Simulation summary

Q: What does r²SCAN+rVV10 give for the ligand transfer F* + AlCl2(CH3) → Cl* + AlFCl(CH3), which hands Cl to a top Zr atom (originally bonded to 6 F) on β-ZrF₄ (100) surface (1.54 nm² cell)?
A: The Bader charge of the reacting Zr atom at the transition state is 2.83 e, the Bader charge of the reacting F atom at the transition state is -0.84 e, the Bader charge of the reacting Al atom at the transition state is 2.48 e and the Bader charge of the reacting Cl atom at the transition state is -0.63 e.

Q: What does r²SCAN+rVV10 give for the reaction MoCl5 → MoCl4* + Cl* at a full inhibitor layer of acetic acid (bound by AcOH + OH* → C2H3O2* + H2O; 4.5 per nm²), less one molecule per cell, on m-ZrO₂(1̄11) hydroxylated with 4.5 bridging OH nm⁻² (1.33 nm² cell) (remark: an unconfirmed saddle)?
A: The Bader charge of the reacting Zr atom at the transition state is 2.65 e, the Bader charge of the reacting O atom at the transition state is -1.27 e, the Bader charge of the reacting Mo atom at the transition state is 2.12 e and the Bader charge of the reacting Cl atom at the transition state is -0.52 e.

Task: estimate the r²SCAN+rVV10 result for the reaction O-Zr(NMe2)3* → O-ZrH(NMe2)2* + MeN=CH2 (β-hydride elimination; following O-H* + Zr(NMe2)4 → O-Zr(NMe2)3* + HNMe2; the grafted Zr is bonded to one O and one OH of the surface) on α-cristobalite SiO₂(101) with 4.9 Q3 silanols (single Si-OH) per nm² (1.63 nm² cell).
Answer: Bader charge of the reacting Zr atom at the transition state 2.46 e, Bader charge of the reacting N atom at the transition state -1.31 e, Bader charge of the reacting C atom at the transition state 0.69 e and Bader charge of the reacting H atom at the transition state -0.50 e

Task: estimate the r²SCAN+rVV10 result for the reaction O-H* + O-Zr(NMe2)3* → (O)2Zr(NMe2)2* + HNMe2 (later ligand exchange; following O-H* + Zr(NMe2)4 → O-Zr(NMe2)3* + HNMe2; the grafted Zr is bonded to one O and two OH of the surface) on α-Al₂O₃(0001), hydroxylated, 15.3 bridging OH groups/nm² (1.37 nm² cell).
Answer: Bader charge of the reacting Zr atom at the transition state 2.55 e and Bader charge of the reacting N atom at the transition state -1.21 e

Q: What does r²SCAN+rVV10 give for the reaction ZrCp(NMe2)3 → Zr(C5H5)(NMe2)2* + NMe2* (ZrCp(NMe2)3 = (cyclopentadienyl)tris(dimethylamido)zirconium) on bare (110) face of tungsten (1.13 nm² cell) (remark: crowded by its periodic images)?
A: The Bader charge of the reacting Zr atom at the transition state is 1.93 e and the Bader charge of the reacting N atom at the transition state is -1.21 e.

Q: What does r²SCAN+rVV10 give for the reaction Zr(NMe2)4 → Zr(NMe2)3* + NMe2* (Zr(NMe2)4 = tetrakis(dimethylamido)zirconium) on bare (111) face of copper (0.88 nm² cell) (remark: crowded by its periodic images)?
A: The Bader charge of the reacting Zr atom at the transition state is 2.22 e and the Bader charge of the reacting N atom at the transition state is -1.14 e.

Q: What does r²SCAN+rVV10 give for the reaction N-Zr(NMe2)3* + NH3 → N-Zr(NH2)(NMe2)2* + HNMe2 (co-reactant's ligand exchange; following N-H* + Zr(NMe2)4 → N-Zr(NMe2)3* + HNMe2; the grafted Zr is bonded to one NH and one NH2 of the surface) on β-Si₃N₄ (0001) surface with NH₂ and NH densities of 6.0 and 6.0 nm⁻², respectively (1.50 nm² cell) (remark: the saddle covers only part of the step)?
A: The Bader charge of the reacting Zr atom at the transition state is 2.43 e.